1. Ti₃Y (space group Cmcm, no. 63): DFT (LDA) near-Fermi-level density of states (DOS, window half-width ≈ 0.2 eV) 1.084 states/eV per atom
2. Mg4RhNi (space group I422): DFT-PBEsol (remark: doubtful) near-Fermi-level density of states (DOS, window half-width ≈ 0.2 eV) 0.471 states/eV per atom
3. Cu₂FeZn₄ (space group I4/mmm, no. 139): DFT-r2SCAN near-Fermi-level density of states (DOS, window half-width ≈ 0.2 eV) 0.482 states/eV per atom, spin polarisation in the vicinity of the Fermi level -34.32 %, largest local spin magnetic moment μ_spin 2.672 μB
4. Cu2AlBiO6 (space group R3): PBEsol+SOC near-Fermi-level density of states (DOS, window half-width ≈ 0.2 eV) 0.538 states/eV per atom, largest local spin magnetic moment μ_spin 0.610 μB, maximum absolute local orbital moment 0.077 μB